When Ba replacing Sr in Al2SrSi2 [No. 164] (sublattice concentration 1/6) is calculated with PBE, the a is 4.217 Å, the unit-cell edge length c is 7.498 Å, the average distance from the impurity site to the 6 nearest atoms is 3.251 Å and the per-atom volume change ΔV/V0 is 1.334 %.
When Al replacing Ge in Sn2GeSi5 [No. 6] (sublattice concentration 1/4) is calculated with PBE, the a is 5.822 Å, the lattice constant b is 4.090 Å, the unit-cell edge length c is 8.198 Å, the average distance from the impurity site to the 4 nearest atoms is 2.515 Å and the per-atom volume change ΔV/V0 is 0.293 %.
We ran r2SCAN on Zn replacing Hg in In4HgMgS8 [No. 216] (sublattice concentration 1/4) and found that its a is 10.84 Å, its average distance from the impurity site to the 4 nearest atoms is 2.382 Å and its per-atom volume change ΔV/V0 is -1.062 %.
We ran PBEsol on La replacing Y (10-fold site) in Y4As2S3 [No. 187] (sublattice concentration 1/12) and found that its a is 8.217 Å, its unit-cell edge length c is 3.853 Å, its average distance from the impurity site to the 2 nearest atoms is 2.735 Å and its per-atom volume change ΔV/V0 is 1.292 %.
We ran LDA on Cl substituting for O in cubic BaSnO3 [Pm-3m] (1 in 24) and found that its a is 4.150 Å, its average distance from the impurity site to the 2 nearest atoms is 2.374 Å and its per-atom volume change ΔV/V0 is 4.476 %.
We ran r2SCAN on Ga replacing Pt in Pt3NaB [No. 191] (sublattice concentration 1/18) and found that its a is 5.534 Å, its unit-cell edge length c is 5.538 Å, its average distance from the impurity site to the 2 nearest atoms is 2.406 Å and its per-atom volume change ΔV/V0 is 0.225 %.
When Se replacing As in InGaAsSb [No. 160] (sublattice concentration 1/7) is calculated with PBE, the a is 4.428 Å, the unit-cell edge length c is 21.59 Å, the average distance from the impurity site to the 4 nearest atoms is 2.776 Å and the per-atom volume change ΔV/V0 is 1.549 %.
We ran PBEsol on Al replacing Si (site 1 of 5) in W3GeSi5 [No. 8] (sublattice concentration 1/15) and found that its a is 8.551 Å, its lattice constant b is 3.220 Å, its unit-cell edge length c is 9.673 Å, its average distance from the impurity site to the 10 nearest atoms is 2.646 Å and its per-atom volume change ΔV/V0 is 0.531 %.
When GeSi2N4 [No. 11] is calculated with PBEsol, the a is 7.742 Å, the lattice constant b is 2.965 Å and the unit-cell edge length c is 7.772 Å.
We ran r2SCAN on NbTaP2 [No. 44] and found that its a is 3.320 Å, its lattice constant b is 3.332 Å and its unit-cell edge length c is 11.47 Å.
We ran LDA on CuPt-ordered GaInSb2 and found that its a is 4.409 Å, its unit-cell edge length c is 21.65 Å, its D_calc is 5.851 g/cc, its mean nearest-neighbour (NN) spacing is 2.661 Å and its shortest interatomic distance is 2.616 Å.
When Ga replacing Cd in CoCdO2 [No. 166] (Ga doping level: 14.3%) is calculated with PBEsol, the a is 3.088 Å, the unit-cell edge length c is 15.80 Å, the average distance from the impurity site to the 6 nearest atoms is 2.022 Å and the per-atom volume change ΔV/V0 is -0.479 %.
We ran r2SCAN on InGaP2 [P3m1] and found that its a is 4.001 Å and its unit-cell edge length c is 6.621 Å.
We ran PBE on Al replacing Be in antifluorite Be2B (sublattice concentration 1/32) and found that its a is 4.601 Å, its average distance from the impurity site to the 4 nearest atoms is 2.076 Å and its per-atom volume change ΔV/V0 is 2.005 %.
We ran PBE on GeSiO4 [P21/c] and found that its a is 5.171 Å, its lattice constant b is 4.372 Å, its unit-cell edge length c is 5.170 Å, its D_calc is 5.137 g/cc, its mean nearest-neighbour (NN) spacing is 1.797 Å and its β (conventional cell) is 114.3 °.
When NbTiSr2O6 [No. 123] is calculated with PBE, the a is 5.658 Å, the unit-cell edge length c is 4.012 Å, the D_calc is 5.326 g/cc, the mean nearest-neighbour (NN) spacing is 2.165 Å and the Nb–neighbour distance averaged over the 6 closest atoms is 2.006 Å.
We ran PBEsol on an atomically thin sheet of B6C3SeS2 and found that its a is 4.981 Å and its thickness between the outermost atoms is 2.870 Å.
When W replacing Re in RuReTi2 [No. 225] (sublattice concentration 1/8) is calculated with PBE, the a is 6.207 Å, the average distance from the impurity site to the 8 nearest atoms is 2.713 Å and the per-atom volume change ΔV/V0 is 0.368 %.
When TaNb3Se8 [P2/m] is calculated with r2SCAN, the a is 5.886 Å, the lattice constant b is 3.490 Å and the unit-cell edge length c is 13.12 Å.
We ran PBE on Sn2In2Au [No. 12] and found that its a is 11.97 Å, its lattice constant b is 3.367 Å, its unit-cell edge length c is 8.611 Å, its D_calc is 8.584 g/cc, its mean nearest-neighbour (NN) spacing is 3.005 Å and its β (conventional cell) is 132.2 °.
When Ti2HfN3 [No. 164] is calculated with r2SCAN, the a is 3.082 Å and the unit-cell edge length c is 7.469 Å.
We ran PBEsol on Mn replacing Fe (12-fold site) in Fe2As [No. 129] (sublattice concentration 1/16) and found that its a is 3.564 Å, its unit-cell edge length c is 5.813 Å, its average distance from the impurity site to the 12 nearest atoms is 2.499 Å and its per-atom volume change ΔV/V0 is 0.160 %.
We ran r2SCAN+D3(BJ) on SnPbI6 [No. 146] and found that its a is 7.629 Å, its unit-cell edge length c is 20.14 Å, its D_calc is 5.335 g/cc, its mean nearest-neighbour (NN) spacing is 2.931 Å and its mean interlayer spacing ⟨d⟩ is 6.713 Å.
When Al replacing Si (site 1 of 8) in Sn3Si4 [No. 160] (Al doping level: 12.5%) is calculated with PBEsol, the a is 4.112 Å, the unit-cell edge length c is 74.46 Å, the average distance from the impurity site to the 4 nearest atoms is 2.610 Å and the per-atom volume change ΔV/V0 is 1.079 %.